Relaxed structures from a DFT study of the step OMe* → O* + CH3* (earlier: OMe is adsorbed alone) on bare Ru(0001)

They can include metastable forms, forms that only their symmetry keeps from distorting, and reference structures, such as a clean host or a free molecule. Many lattices were held, and may come from another functional. Learned potentials proposed many of the starting structures, and made any amorphous part.

A slab (1 C, 3 H, 1 O and 64 Ru atoms), relaxed in r2SCAN+rVV10 with the first 32 atoms held:
69
Lattice="10.788 0 0 -5.394 9.3427 0 0 0 18" pbc="T T F"
Ru 0 1.557 4.75
Ru 2.697 1.557 4.75
Ru 5.394 1.557 4.75
Ru 8.091 1.557 4.75
Ru -1.348 3.893 4.75
Ru 1.348 3.893 4.75
Ru 4.045 3.893 4.75
Ru 6.743 3.893 4.75
Ru -2.697 6.228 4.75
Ru 0 6.228 4.75
Ru 2.697 6.228 4.75
Ru 5.394 6.228 4.75
Ru -4.045 8.564 4.75
Ru -1.348 8.564 4.75
Ru 1.348 8.564 4.75
Ru 4.045 8.564 4.75
Ru 1.348 0.779 6.876
Ru 4.045 0.779 6.876
Ru 6.743 0.779 6.876
Ru 9.44 0.779 6.876
Ru 0 3.114 6.876
Ru 2.697 3.114 6.876
Ru 5.394 3.114 6.876
Ru 8.091 3.114 6.876
Ru -1.348 5.45 6.876
Ru 1.348 5.45 6.876
Ru 4.045 5.45 6.876
Ru 6.743 5.45 6.876
Ru -2.697 7.786 6.876
Ru 0 7.786 6.876
Ru 2.697 7.786 6.876
Ru 5.394 7.786 6.876
Ru 8.097 1.545 8.993
Ru 0 1.564 9.007
Ru 2.703 1.565 9.014
Ru 5.41 1.554 8.999
Ru -1.326 3.875 9.012
Ru 1.35 3.889 8.957
Ru 4.048 3.886 9.017
Ru 6.748 3.889 9.001
Ru -2.701 6.234 8.999
Ru 0.026 6.231 9.012
Ru 2.694 6.218 9.017
Ru 5.402 6.232 8.989
Ru -4.035 8.543 9.001
Ru -1.34 8.554 9
Ru 1.352 8.563 9.002
Ru 4.057 8.565 9.004
Ru 1.349 0.715 11.041
Ru 4.035 0.796 11.048
Ru 6.745 0.766 11.045
Ru 9.462 0.797 11.05
Ru 5.349 3.094 11.049
Ru 4.099 5.477 11.041
Ru -2.679 7.829 11.047
Ru 5.385 7.798 11.045
Ru -0.048 3.052 11.111
Ru 2.787 3.071 11.116
Ru 8.12 3.133 11.08
Ru 6.758 5.423 11.08
Ru -1.399 5.464 11.054
Ru 1.358 5.554 11.119
Ru 0.026 7.778 11.053
Ru 2.691 7.762 11.052
O 1.365 3.894 12.234
C 8.077 4.682 12.775
H 8.098 3.654 13.209
H -1.817 5.209 13.187
H 7.189 5.186 13.224

A slab (1 C, 3 H, 1 O and 64 Ru atoms), relaxed in rev-vdW-DF2 with the first 32 atoms held:
69
Lattice="10.788 0 0 -5.394 9.3427 0 0 0 18" pbc="T T F"
Ru 0 1.557 4.75
Ru 2.697 1.557 4.75
Ru 5.394 1.557 4.75
Ru 8.091 1.557 4.75
Ru -1.348 3.893 4.75
Ru 1.348 3.893 4.75
Ru 4.045 3.893 4.75
Ru 6.743 3.893 4.75
Ru -2.697 6.228 4.75
Ru 0 6.228 4.75
Ru 2.697 6.228 4.75
Ru 5.394 6.228 4.75
Ru -4.045 8.564 4.75
Ru -1.348 8.564 4.75
Ru 1.348 8.564 4.75
Ru 4.045 8.564 4.75
Ru 1.348 0.779 6.876
Ru 4.045 0.779 6.876
Ru 6.743 0.779 6.876
Ru 9.44 0.779 6.876
Ru 0 3.114 6.876
Ru 2.697 3.114 6.876
Ru 5.394 3.114 6.876
Ru 8.091 3.114 6.876
Ru -1.348 5.45 6.876
Ru 1.348 5.45 6.876
Ru 4.045 5.45 6.876
Ru 6.743 5.45 6.876
Ru -2.697 7.786 6.876
Ru 0 7.786 6.876
Ru 2.697 7.786 6.876
Ru 5.394 7.786 6.876
Ru 8.096 1.545 8.999
Ru -0.001 1.564 9.012
Ru 2.702 1.564 9.019
Ru 5.408 1.554 9.004
Ru -1.328 3.877 9.018
Ru 1.35 3.889 8.965
Ru 4.047 3.886 9.022
Ru 6.747 3.889 9.007
Ru -2.701 6.234 9.004
Ru 0.023 6.23 9.017
Ru 2.693 6.218 9.022
Ru 5.398 6.232 8.995
Ru -4.036 8.546 9.006
Ru -1.341 8.555 9.006
Ru 1.351 8.564 9.008
Ru 4.056 8.565 9.011
Ru 1.349 0.719 11.058
Ru 4.037 0.794 11.064
Ru 6.744 0.769 11.062
Ru 9.46 0.795 11.065
Ru -0.044 3.056 11.123
Ru 2.782 3.074 11.129
Ru 5.35 3.095 11.065
Ru 8.116 3.13 11.094
Ru 6.754 5.426 11.094
Ru -1.396 5.465 11.071
Ru 1.355 5.546 11.132
Ru 4.095 5.475 11.059
Ru -2.681 7.828 11.063
Ru 0.022 7.777 11.069
Ru 2.692 7.764 11.068
Ru 5.384 7.796 11.06
O 1.363 3.894 12.27
C 8.078 4.68 12.788
H 8.099 3.644 13.227
H -1.809 5.211 13.207
H 7.184 5.188 13.243

A slab (1 C, 3 H, 1 O and 64 Ru atoms), relaxed in PBEsol with the first 32 atoms held:
69
Lattice="10.788 0 0 -5.394 9.3427 0 0 0 18" pbc="T T F"
Ru 0 1.557 4.75
Ru 2.697 1.557 4.75
Ru 5.394 1.557 4.75
Ru 8.091 1.557 4.75
Ru -1.348 3.893 4.75
Ru 1.348 3.893 4.75
Ru 4.045 3.893 4.75
Ru 6.743 3.893 4.75
Ru -2.697 6.228 4.75
Ru 0 6.228 4.75
Ru 2.697 6.228 4.75
Ru 5.394 6.228 4.75
Ru -4.045 8.564 4.75
Ru -1.348 8.564 4.75
Ru 1.348 8.564 4.75
Ru 4.045 8.564 4.75
Ru 1.348 0.779 6.876
Ru 4.045 0.779 6.876
Ru 6.743 0.779 6.876
Ru 9.44 0.779 6.876
Ru 0 3.114 6.876
Ru 2.697 3.114 6.876
Ru 5.394 3.114 6.876
Ru 8.091 3.114 6.876
Ru -1.348 5.45 6.876
Ru 1.348 5.45 6.876
Ru 4.045 5.45 6.876
Ru 6.743 5.45 6.876
Ru -2.697 7.786 6.876
Ru 0 7.786 6.876
Ru 2.697 7.786 6.876
Ru 5.394 7.786 6.876
Ru 1.349 3.889 8.943
Ru 8.096 1.545 8.974
Ru -0.001 1.563 8.988
Ru 2.703 1.564 8.992
Ru 5.41 1.554 8.98
Ru -1.327 3.876 8.991
Ru 4.049 3.887 8.996
Ru 6.746 3.888 8.982
Ru -2.702 6.236 8.978
Ru 0.024 6.232 8.99
Ru 2.694 6.218 8.997
Ru 5.4 6.232 8.97
Ru -4.035 8.544 8.981
Ru -1.34 8.554 8.982
Ru 1.352 8.563 8.984
Ru 4.056 8.566 8.987
Ru 1.349 0.715 11.006
Ru 4.035 0.795 11.011
Ru 6.743 0.766 11.011
Ru 9.46 0.797 11.015
Ru 5.347 3.095 11.014
Ru 8.118 3.135 11.046
Ru 6.757 5.422 11.046
Ru -1.402 5.464 11.023
Ru 4.097 5.477 11.009
Ru -2.681 7.832 11.013
Ru 0.025 7.778 11.018
Ru 2.689 7.761 11.016
Ru 5.383 7.798 11.01
Ru -0.042 3.056 11.073
Ru 2.782 3.074 11.073
Ru 1.355 5.545 11.078
O 1.367 3.893 12.189
C 8.077 4.68 12.676
H 8.102 3.639 13.121
H -1.808 5.22 13.1
H 7.174 5.188 13.133
